Calculated properties

r2SCAN+rVV10 run on rhombohedral CCdHf2 [R3m] (remark: doubtful: it includes the strain energy of another functional's geometry) finished: ΔEf = -0.7 eV atom⁻¹